First-principles data

TeO3 [C2/m], ultrathin sheet, 1 layer | rVV10 | ionization energy: 9.27 eV